Calculated properties

At the r2SCAN+rVV10 level, a free-standing (111) film of 5 cation layers cut from polar orthorhombic (Pca21) ZrO2 (polar axis c, with 2 × (OH⁻ added on the positive face and H⁺ added on the negative face) per 46 Å² cell) (remark: not checked against measurements) shows an average bond length of 3-fold coordinated O at the negative polar surface of 2.17 Å, an average Bader charge of O bonded to 3 cations at the negative polar face of -1.34 e, an average bond length of 4-fold coordinated O at the negative polar surface of 2.19 Å, an average Bader charge of O bonded to 4 cations at the negative polar face of -1.34 e, an avg. OH–cation bond length (CN 2, negative polar face) of 2.23 Å and an average Bader charge of OH coordinated to 2 cations on the negatively polarized surface of -0.72 e.

At the r2SCAN+rVV10 level, a free-standing (110) film of 5 cation layers cut from cubic (Fm-3m) HfO2 (bare, held to its symmetry) (remark: not checked against measurements; keeps its phase only while its symmetry is held) shows an average bond length d$_{avg}$ of surface O coordinated to 3 metal atoms of 2.15 Å and a mean net Bader charge of surface O coordinated to 3 metal atoms of -1.32 e.

At the r2SCAN+rVV10 level, a slab model of the monoclinic Hf$_{0.5}$Zr$_{0.5}$O$_{2}$ (110) surface (P21/c, free-standing, 8 cation layers) (Hf and Zr in alternate planes, with 4 H2O taken up on each face per 38 Å² cell) (remark: not checked against measurements; some molecules are loosely bound and turn easily; sensitive to the arrangement of H) shows an average bond length of 3-fold coordinated O at the surface with the higher vacuum level of 2.08 Å, an avg. O Bader charge (bound to 3 cations, higher-E$_{vac}$ face) of -1.30 e, a ⟨d(OH–cation)⟩ for OH bound to 1 cation (higher-vacuum-level surface) of 2.14 Å, an average OH Bader charge on the termination with the higher vacuum level (species bound to 1 cation) of -0.70 e, a mean length of the bonds from μ_2-OH to cations on the higher-vacuum-level face of 2.15 Å and an average Bader charge of OH bridging 2 cations on the termination with the higher vacuum level of -0.69 e.